[PBEsol] HfZrAg2 (space group No. 35): Debye characteristic temperature from elastic data = 289.0 K
[r2SCAN] Pb5Se2Te3(100) surface (space group No. 139), 8.9 Å thick film: mean nearest-neighbor separation = 2.983 Å, height difference between the highest and lowest nuclei in the film = 7.586 Å, shortest nearest-neighbor distance = 2.884 Å
[rev-vdW-DF2] Sn3Ge9Si2 (space group No. 1), neutral Ge monovacancy (site 4 of 9), cell size N_atoms = 28: calculated electronic gap between occupied and empty levels = 0.000 eV
[LDA] CuAsSe (space group Pnma), Ge substituting for As, 1 in 8 (remark: doubtful: it includes the strain energy of another functional's geometry): ΔE_sub = -0.3 eV
[PET-OMat-S (machine-learned potential)] Mg14ZnGa (space group No. 187), neutral Zn self-interstitial, 48-atom cell, chemical potentials of the pure elements (remark: doubtful): defect formation energy = 0.6 eV
[r²SCAN+SOC] Mg2PtPd3 (space group No. 65): near-Fermi-level density of states (DOS, window half-width ≈ 0.2 eV) = 0.431 states/eV per atom
[LDA] Hf4GePN2 (space group P-6m2), (11-20) surface, 8.2 Å film (remark: doubtful: it includes the strain energy of another functional's geometry): surface energy = 2.2 J/m2
[WC] MgAg3Ga3, slab model of the (10-11) surface, ca. 13 Å thick, in the ordered crystal's own setting: calculated energy gap = 0.0 eV
[OFR2] HfTaW2Si4C8 (space group No. 8): near-Fermi-level density of states (DOS, window half-width ≈ 0.4 eV) = 0.320 states/eV per atom
[HSE06] Fe2Pt2PdNi(010) surface (space group No. 8), 5.7 Å thick film: calculated energy gap = 0.0 eV
[PBEsol] germanium disulphide (GeS2) (space group No. 43), C substitutional on S (site 1 of 3), 1 of 24 replaced: ΔE_sub = 5.0 eV
[MACE-MPA-0+D3(BJ) (machine-learned potential)] Sb2STe2 (space group No. 166), Cd substitutional on Sb, 1 of 14 replaced: ΔE_sub = -0.3 eV